Computed values

Calculations on the (001) surface of IrNiSi in P4/nmm (11.9 Å film) with PET-OMat-S (machine-learned potential) yield a surface energy per unit area of 2.18 J m⁻².

Calculations on the Nb₂W₅ (0001) surface in R3̄m (film thickness 6.4 Å) with optB88-vdW (remark: doubtful: it includes the strain energy of another functional's geometry) yield a surface energy per unit area of 3.65 J m⁻².

Calculations on the TiNi₃Zn₂ (110) surface in P4/mmm (film thickness 7.7 Å) with DFT-LDA yield a work function φ of 4.02 eV.

Calculations on a (100) film of YAl3O6 (about 10 Å thick (on the ordered crystal's own axes)) with HISS yield an electron affinity (EA) of 1.76 eV.

With r2SCAN+SOC, we obtain for Ir₆Zn₅Ge in Cmmm (remark: doubtful: it includes the strain energy of another functional's geometry) an enthalpy of formation of -0.22 eV atom⁻¹.

Calculations on a neutral Ag interstitial in NaAgO in Cmme (24-atom cell, from the pure elements) with HSE (remark: doubtful: it includes the strain energy of another functional's geometry) yield an energy of formation of 3.72 eV.

Calculations on Na₄Y₂ScInSe₈ in C2/m with DFT-LDA (remark: doubtful: it includes the strain energy of another functional's geometry) yield an enthalpy of formation of -1.52 eV atom⁻¹.

Calculations on Hf3Zn2 in P4/mmm with WC yield a computed energy band gap of 0.00 eV.

With GGA-PBEsol, we obtain for VPd₂Ag in P4/mmm a volume of 14.6 A^3/atom.

With vdW-DF, we obtain for the half-Heusler ZrNiGe (110) surface in F4̄3m (film thickness 10.3 Å) a computed energy band gap of 0.00 eV.

Calculations on the MgScPtAu (110) surface in F4̄3m (film thickness 9.2 Å) with r²SCAN yield a surface energy per unit area of 1.19 J m⁻².

With r²SCAN, we obtain for a neutral Se-on-Ga antisite in ZrGaSe in P4/nmm (24-atom cell) an average outward relaxation of the first-neighbor shell around the defect of 0.080 angstrom and a largest displacement of a host atom of 0.080 angstrom.

Calculations on Mg₃Hf₂TiPd₆ in Cmmm with r2SCAN-L (remark: doubtful: the cell and its end members may not have kept one structure) yield a formation energy referenced to the P4/mmm phases of MgHfPd₂ and MgTiPd₂ of 1.318 meV atom⁻¹.

With GGA-PBEsol, we obtain for the Ta₅Au (100) surface in Cmmm (film thickness 3.4 Å) a surface energy per unit area of 2.75 J m⁻².

With rev-vdW-DF2, we obtain for La₈Sn₅P in I4̄ a DOS near EF (about ±0.4 eV) of 0.707 states/eV per atom.

Calculations on HfTe3 in P21/m with HSE yield a DOS near EF (about ±0.4 eV) of 0.239 states/eV per atom.

Calculations on Ge_{Ti} in titanium disilicide in P3₂12 (1 out of 9) with r²SCAN yield a DOS near EF (about ±0.4 eV) of 0.383 states/eV per atom.

Calculations on Al_{Pb} (site 3 of 3) in Pb₃Cd₄S₅Se₂ in P1 (1 out of 6) with r²SCAN yield a computed maximum gap around the Fermi energy of 0.940 eV and a computed ε(lowest unoccupied) − ε(highest occupied) of 0.000 eV.

With GGA-PBEsol, we obtain for V_{Rh}⁰ in RhCo₄Ga₅ in P4/mmm (periodic cell with 40 atoms) a DOS near EF (about ±0.4 eV) of 0.556 states/eV per atom, a spin polarisation near the Fermi level of 7.25 %, a cell spin magnetic moment of 2.928 μ_B and a maximum local spin moment of 0.379 μ_B.

With HSEsol, we obtain for a two-dimensional (2D) nanosheet of InSb₂Se in R3m (3L) a DOS near EF (about ±0.2 eV) of 0.332 states/eV per atom.

With r2SCAN+SOC, we obtain for the HfZr₂NbN₄ (112̄0) surface in R3̄m (film thickness 6.4 Å) a computed energy band gap of 0.00 eV.

Calculations on Ag_{Rh} in ScRh₂Pt in P4/mmm (12.5% Ag substitution) with r²SCAN yield a lattice parameter a of 3.953 angstrom, a cell parameter along the c axis of 3.920 angstrom, a ⟨d⟩ from the doped site to its 12 NNs of 2.817 angstrom and a volume change per atom of 1.497 %.

With r²SCAN, we obtain for Oᵢ⁰ in Ca₂Pt₃Zn in R3̄m (periodic cell with 24 atoms) a DOS near EF (about ±0.4 eV) of 0.339 states/eV per atom.

Calculations on a neutral Zn vacancy in CoZnSnO4 in Imma (28-atom cell) with r2SCAN+rVV10 yield a computed maximum gap around the Fermi energy of 0.376 eV and a computed ε(lowest unoccupied) − ε(highest occupied) of 0.000 eV.

With HSE, we obtain for the (110) surface of Sc4FeAl3 in P4/mmm (11.3 Å film) a work function φ of 4.01 eV.

Calculations on a neutral Pb interstitial in PtPbAsO6 in P312 (27-atom cell) with GGA-PBEsol yield a largest displacement of a host atom of 0.397 angstrom.

With SG4, we obtain for S_{O} in K₂NbRuO₆ in Fm3̄m (1 out of 24) a DOS near EF (about ±0.4 eV) of 0.481 states/eV per atom.

Calculations on the Ag₇Cu₂ (100) surface in C2/m (film thickness 13.0 Å) with GGA-PBEsol yield a DOS near EF (about ±0.2 eV) of 0.292 states/eV per atom.

With r²SCAN, we obtain for ScCuSnSe₂Te in Cmcm a lattice parameter a of 3.975 angstrom, a length of lattice vector b of 13.57 angstrom and a cell parameter along the c axis of 10.70 angstrom.

With HSE, we obtain for the scandium sesquiselenide (010) surface in P2₁/m (film thickness 13.3 Å) an electron affinity (EA) of 4.16 eV.

Calculations on the Au₂Cu (101̄0) surface in P6̄2m (film thickness 6.5 Å) with HSE (remark: doubtful: it includes the strain energy of another functional's geometry) yield a surface energy per unit area of 1.03 J m⁻².

Calculations on Sb substituting for S in KHS in Cmcm (1 in 8) with SCAN (remark: doubtful: it includes the strain energy of another functional's geometry) yield a substitution energy of 3.32 eV.